When the dissociation of gaseous CF3CHFCHF2 into CHF2CHF and CF3 (parent molecule: 1,1,1,2,3,3-hexafluoropropane) is calculated with CCSD(T)//ωB97X-D3(BJ) (remark: not checked against measurements), the bond strength (BDE, 0 K) is 4.09 eV.

When a shorted MIM capacitor with a wurtzite AlN(0001) dielectric and Pt(111) electrodes (16 cation layers thick, fcc Pt strained to match the film, abrupt interfaces, single domain) is calculated with TASK on r²SCAN+rVV10 geometries (remark: the same calculation in r2SCAN+rVV10 missed its lab check; an electrode reconstructed; includes any change in the interface's bonding), the electron barrier change ΔΦ_n upon polarization switching (away from the electrode minus toward it) is -0.01 eV.

We ran r2SCAN meta-GGA on wurtzite AlN with B on 8.33% of the cation sites ((0001) film at -1% biaxial strain, one quasi-random Al44B4N48 cell, uniform polarization reversal through the layered hexagonal structure) (remark: not checked against measurements) and found that its barrier height for polarization switching is 459.7 meV per formula unit and its energy difference between the reversed and initial states at fixed dopant positions is 0.0 meV per formula unit.

When the reaction SiHCl3(g) → SiCl3* + H* (dissociative adsorption; SiCl3 goes to the C atom and H to the Si atom) at an atom of a step's edge and a top atom bonded to it (bare Si and bare C) on 4H-polytype SiC, (000-1) surface with bilayer steps, remaining dangling bonds terminated by H (2.62 nm² simulation cell) is calculated with RPBE//r²SCAN+rVV10 (remark: not checked against measurements), the adsorption energy before reaction (negative if bound) is 0.22 eV and the ΔE_rxn from the separated reactants to the product is -2.04 eV.